First-principles data

1. a Si vacancy near the interface of SiO2 on relaxed Si0.25Ge0.75(001), 8.0 Å into the Si0.25Ge0.75 from interface 1, at a site bonded to 3 Ge + 1 Si: TASK (remark: one site in one model; one charge is only metastable; includes a wider rearrangement of the stack; the carrier is trapped on other atoms nearby; not converged with the cell's size; the same calculation in HSE06 missed its lab check) (+1/0) charge transition level above the VBM of Si₀.₂₅Ge₀.₇₅ -0.21 eV